According to SevenNet-l3i5 (machine-learned potential), zinc germanium arsenide (ZnGeAs2) (R3m, No. 160) has a total energy with respect to the I-42d structure of 49.03 meV/atom.

At the DFT-PBEsol level, stishovite (silica) (remark: doubtful: it includes the strain energy of another functional's geometry) shows a total energy with respect to the I-42d structure of 66.68 meV/atom.